First-principles data

RbKBa6 (P-6m2), neutral barium-site vacancy (site 2 of 2), 24-atom cell by PBEsol => DOS near EF (about ±0.4 eV) 1.633 states/eV per atom
KHgSb (P63/mmc), neutral mercury on the antimony site, 24-atom cell by PBE (remark: doubtful: a missing or small moment may come from starting with too little spin, or none) => total magnetization of the cell 0.000 μ_B, largest on-site spin moment 0.000 μ_B
RuIr2NiAl4 (R-3m), (10-10) surface, 6.0 Å film by PBEsol => nearest-neighbor distance averaged over all atoms 2.464 Å, slab thickness between the outermost nuclei 4.825 Å, smallest interatomic separation 2.295 Å
WRuN (P4/nmm), neutral nitrogen-site vacancy, 24-atom cell, from the pure elements by PBEsol => defect formation energy 0.67 eV
Ni6Al2In7 (R3) by PBE => DOS near EF (about ±0.4 eV) 0.350 states/eV per atom, mixing enthalpy with respect to P-3m1 Ni2In3 and P-3m1 Ni2Al3 46.97 meV/atom
MnP-type ZrTe by LDA => DOS near EF (about ±0.2 eV) 0.427 states/eV per atom
Y2Ni2Al (Immm), (100) surface, 8.3 Å film by AM05 => workfunction 3.12 eV
Ca2GeO4 (P21/c), N substituting for O (site 2 of 4), 1 in 16 by PBEsol => ΔE_sub 5.31 eV
Au5Bi (R32) by PBEsol => DOS near EF (about ±0.4 eV) 0.303 states/eV per atom
Mg3ZnSi4N8 (P1) by PBE => directionally averaged hole effective mass (harmonic mean) 1.193 mₑ
Li4Nb3Mn3Te2O16 (Cm) by r²SCAN (remark: not the ground state) => unit cell dimension a 10.96 Å, b lattice parameter 6.024 Å, unit cell dimension c 10.47 Å
LiRuGa2 (Fm-3m), (110) facet, 10.7 Å film by r²SCAN (remark: doubtful: it includes the strain energy of another functional's geometry) => surface energy γ 1.09 J/m2
In5AlN6 (P31m) by PBEsol => computed direct band gap 0.254 eV
t-ZrO2, nitrogen substituting for oxygen, 6.25% N by PBE => total magnetization of the cell 1 μ_B, largest on-site spin moment 0.435 μ_B
SnGeSTe (R3m), bismuth substituting for germanium, 1 in 7 by r2SCAN+rVV10 => unit cell dimension a 4.151 Å, unit cell dimension c 21.43 Å, mean dopant–neighbour distance over the 6 closest atoms 3.027 Å, relative change in mean atomic volume 2.108 %
CuFeOSe (P3m1) by PBE (remark: not the ground state) => lowest zone-centre optic mode frequency (negative when imaginary) 64.88 1/cm
CaFeP2O7 (P-1), neutral oxygen self-interstitial, 44-atom cell by r²SCAN => total magnetization of the cell 18 μ_B, largest on-site spin moment 3.723 μ_B
Ni2GeSi (Pmc21), (010) facet, 16.9 Å film by PBE => workfunction 4.38 eV
α-GeTe, (11-20) facet, 10.6 Å film by RPBE => computed E_gap 0.74 eV; vs measured: bulk GeTe (R3m): optical gap = 0.8 eV (crystalline, approximate absorption edge, probably Burstein-shifted above the true gap)
TaMo4 (R-3m), (0001) surface, 18.2 Å film by EAM (force field) => surface energy γ 2.65 J/m2
Ga4AlAs5 (Imm2) by PBEsol => unit cell dimension a 4.028 Å, b lattice parameter 20.11 Å, unit cell dimension c 5.682 Å
Sn3S5Se (P3m1), neutral tin-site vacancy (site 1 of 3), 36-atom cell by PBE+D3(BJ) => average outward displacement of the defect's nearest neighbors -0.264 Å, maximum atomic displacement in the host lattice 1.177 Å
Cu2MnNiAs2 (P21/m) by MACE-MPA-0 (machine-learned potential) => bulk modulus 70 GPa
Rb2KAsClF5 (I4mm) by SCAN (remark: doubtful: it includes the strain energy of another functional's geometry) => mixing enthalpy with respect to Fm-3m Rb2KAsF6 and Fm-3m Rb2KAsCl6 -25.08 meV/atom